crystal  space group  method  C11 [GPa]  C12 [GPa]  C13 [GPa]  C33 [GPa]  C44 [GPa]
AgCu$_3$Ga$_3$  I4mm, #107  MACE-MPA-0 (machine-learned potential)  89.15  96.22  89.35  110.5  38.70
MgInSnSb  P4mm, #99  SevenNet-l3i5 (machine-learned potential)  44.68  42.00  41.87  40.76  3.51